Simulation summary

## Heusler MnNi2Sn, +1% [110] uniaxial strain
MACE-MPA-0 (machine-learned potential) results
strain energy per atom: 0.423 meV atom⁻¹
σ_uniaxial (tensile > 0): 1.008 GPa

## ordered WS1.5Se0.5 (Cm), (100) in-plane biaxial strain of +2%
PBE0 results
remark: doubtful: it includes the strain energy of another functional's geometry
strain energy per atom: 11.86 meV atom⁻¹

## RuCoNi (P2_1/m), (100) in-plane biaxial strain of +1.5%
CHGNet 0.3.0 (machine-learned potential) results
strain energy per atom: 3.342 meV atom⁻¹
average of the two in-plane principal stresses (tension taken as positive): 3.071 GPa

## K6ZnTe4 (P6_3mc), (0001) in-plane biaxial strain of +1%
PET-MAD-S 1.6 (machine-learned potential) results
strain energy per atom: 0.605 meV atom⁻¹
average of the two in-plane principal stresses (tension taken as positive): 0.273 GPa

## trilithium phosphate (Pnma), -3% (001) biaxial strain, out-of-plane dimension fixed
MACE-MPA-0 (machine-learned potential) results
strain energy per atom: 11.13 meV atom⁻¹
average of the two in-plane principal stresses (tension taken as positive): -6.237 GPa

## NiTiO3 (R3c), +2% biaxial strain in the (0001) plane, other dimensions held
rigid-ion Morse (force field) results
strain energy per atom: 11.82 meV atom⁻¹
average of the two in-plane principal stresses (tension taken as positive): 8.889 GPa

## silicon dioxide (Cc), +2% [010] uniaxial strain
PET-OMat-S (machine-learned potential) results
strain energy per atom: 0.662 meV atom⁻¹
σ_uniaxial (tensile > 0): 0.646 GPa

## antimony tritelluride, atomically thin sheet, uniaxial strain ε_xx = -0.8%, x ∥ shortest lattice vector
LDA results
strain energy per atom: 0.390 meV atom⁻¹
uniaxial membrane stress (negative in compression): -0.513 N/m

## ZrPtS4 (P2/m), (100) in-plane biaxial strain of +1.6%
PBE+D3(BJ)-ATM results
strain energy per atom: 4.320 meV atom⁻¹
average of the two in-plane principal stresses (tension taken as positive): 2.131 GPa

## ordered SnS0.5Se1.5 (P3m1), +2% (0001) biaxial strain, out-of-plane dimension fixed
PBE+D3(BJ) results
strain energy per atom: 8.102 meV atom⁻¹
average of the two in-plane principal stresses (tension taken as positive): 2.503 GPa

## ordered W0.5Mo0.5O3 (P4cc), (001) in-plane biaxial strain of -1%
SevenNet-0 (machine-learned potential) results
strain energy per atom: 0.679 meV atom⁻¹
average of the two in-plane principal stresses (tension taken as positive): -0.873 GPa

## CdHgZnS3 (P3m1), -3.6% biaxial strain in the (0001) plane
PBEsol results
strain energy per atom: 20.39 meV atom⁻¹
average of the two in-plane principal stresses (tension taken as positive): -3.846 GPa

## W3MoO12 (I4mm), +2% uniaxial strain along [110], other dimensions held
PET-OMat-S (machine-learned potential) results
strain energy per atom: 5.962 meV atom⁻¹
σ_uniaxial (tensile > 0): 6.579 GPa

## HfTiSi2 (P21/m), +1% uniaxial strain along [010]
PET-OMat-S (machine-learned potential) results
strain energy per atom: 0.937 meV atom⁻¹
σ_uniaxial (tensile > 0): 1.789 GPa

## ordered PbGe0.5Si2.5 (Cmm2), +1.6% [001] uniaxial strain
LDA results
strain energy per atom: 1.431 meV atom⁻¹
σ_uniaxial (tensile > 0): 1.202 GPa

## normal spinel magnesium gallium oxide, (001) in-plane biaxial strain of -2%
PBEsol results
strain energy per atom: 5.812 meV atom⁻¹
average of the two in-plane principal stresses (tension taken as positive): -4.369 GPa

## YScPb (I4/mmm), (001) in-plane biaxial strain of -1.5%
PET-OMAD-S (machine-learned potential) results
strain energy per atom: 4.381 meV atom⁻¹
average of the two in-plane principal stresses (tension taken as positive): -1.803 GPa

## K2MnS2 (Ibam), +0.8% [100] uniaxial strain
MACE-MPA-0+D3(BJ) (machine-learned potential) results
strain energy per atom: 0.104 meV atom⁻¹
σ_uniaxial (tensile > 0): 0.155 GPa

## ordered Na0.5Li0.5Te (P6_3/mmc), (0001) in-plane biaxial strain of -1.5%
PBE results
strain energy per atom: 2.408 meV atom⁻¹
average of the two in-plane principal stresses (tension taken as positive): -0.873 GPa

## ZnHgSeTe (Pmm2), +4.5% biaxial strain in the (001) plane, other dimensions held
PET-MAD-S 1.6+D3(BJ) (machine-learned potential) results
strain energy per atom: 34.13 meV atom⁻¹
average of the two in-plane principal stresses (tension taken as positive): 3.909 GPa

## ordered Ta1.5Nb0.5O5 (Pm), -1% [010] uniaxial strain
PBE results
strain energy per atom: 2.656 meV atom⁻¹
σ_uniaxial (tensile > 0): -5.296 GPa

## ordered Mg0.5Zn0.5O (P-4m2), +2.4% (001) biaxial strain, out-of-plane dimension fixed
MACE-MPA-0 (machine-learned potential) results
strain energy per atom: 10.82 meV atom⁻¹
average of the two in-plane principal stresses (tension taken as positive): 5.514 GPa

## aluminium nitride, +1.5% (0001) biaxial strain, out-of-plane dimension fixed
revPBE+D3(BJ) results
strain energy per atom: 7.299 meV atom⁻¹
average of the two in-plane principal stresses (tension taken as positive): 7.432 GPa

## CdSiO3 (C2/m), -1.5% biaxial strain in the (100) plane
MACE-MPA-0 (machine-learned potential) results
strain energy per atom: 4.429 meV atom⁻¹
average of the two in-plane principal stresses (tension taken as positive): -3.728 GPa